Calculated properties

r2SCAN on HSE06 geometries gives beryllium on the hafnium site (Be(Hf)) in m-hafnium dioxide (charge -1, spin 1/2, about C1 symmetry, nucleus: O with 3 Hf at 2.11 to 2.24 Å and 1 O at 2.19 Å, with the most spin) (remark: this charge is never the stable one) a ¹⁷O quadrupole coupling constant of -9.77 MHz and a N↑ − N↓ in the atom's Voronoi cell of 0.613 electrons.
r2SCAN on HSE06 geometries predicts that a pair made of zirconium on the aluminum site and yttrium on the aluminum site (Zr(Al)–Y(Al)) in sapphire (aluminium oxide) (charge -1, spin 1, about C1 symmetry, nucleus: O with 2 Al at 1.74 to 1.83 Å, 1 Zr at 2.10 Å and 1 Y at 2.21 Å, 2.1 Å from the atom with the most spin) has a ¹⁷O quadrupole coupling constant of -2.15 MHz and a N↑ − N↓ in the atom's Voronoi cell of 0.099 electrons.